Calculated properties

We ran linear response in PBEsol on shandite-type Rh3Pb2Se2 and found that its electron-phonon coupling strength is 0.46.
We ran linear response in PBEsol on trigonal LaAlBr [P-3m1] and found that its electron-phonon coupling strength is 0.27.
We ran linear response in PBEsol on cubic Ti3AlH [Pm-3m] and found that its electron-phonon coupling strength is 0.57.
We ran linear response in PBEsol on tetragonal Li4GaGe3 [P4/mmm] and found that its electron-phonon coupling strength is 0.62.
When tetragonal YTh2 [I4/mmm] is calculated with linear response in PBEsol, the electron-phonon coupling strength is 0.62.
We ran linear response in PBEsol on Ba4MgCd3 [Im-3m] and found that its electron-phonon coupling strength is 0.43.
We ran linear response in PBEsol on cubic CaRh2Sn [Fm-3m] and found that its electron-phonon coupling strength is 0.10.
When TiNbIn [P63/mmc] is calculated with linear response in PBEsol, the electron-phonon coupling strength is 0.32.
When MgIrSb [F-43m] is calculated with linear response in r²SCAN, the electron-phonon coupling strength is 0.58.
When cubic perovskite CaPdH3 is calculated with linear response in r²SCAN, the electron-phonon coupling strength is 0.30.
When orthorhombic KGa2 [Imma] is calculated with linear response in PBEsol, the electron-phonon coupling strength is 1.04.
We ran linear response in r²SCAN on rhombohedral Sn2SbAs [R-3m] and found that its electron-phonon coupling strength is 0.57.
When BaIn2 [Imma] is calculated with linear response in PBEsol, the electron-phonon coupling strength is 0.19.
We ran linear response in PBEsol on cubic LiMgRhSn [F-43m] and found that its electron-phonon coupling strength is 0.34.
We ran linear response in PBEsol on cubic CaYRh4 [F-43m] and found that its electron-phonon coupling strength is 0.42.
When trigonal Th3PbSb2 [P-3m1] is calculated with linear response in PBEsol, the electron-phonon coupling strength is 0.27.
We ran linear response in PBEsol on tetragonal YIrP [I41md] and found that its electron-phonon coupling strength is 0.83.
When rhombohedral Li2H [R-3m] is calculated with linear response in PBEsol, the electron-phonon coupling strength is 0.50.
We ran linear response in PBEsol on hexagonal NaSrBe2Ge2 [P63/mmc] and found that its electron-phonon coupling strength is 0.48.
We ran linear response in PBEsol on TiMo2AlC2 MAX phase and found that its electron-phonon coupling strength is 0.47.
We ran linear response in PBEsol on orthorhombic LiN [Pmmm] and found that its electron-phonon coupling strength is 0.29.
When CaBN [Cmcm] is calculated with linear response in PBEsol, the electron-phonon coupling strength is 0.37.
When tetragonal Hf2Nb4Ag [I4/mmm] is calculated with linear response in PBEsol, the electron-phonon coupling strength is 0.91.
We ran linear response in PBEsol on Nb2ReRu [Fm-3m] and found that its electron-phonon coupling strength is 1.05.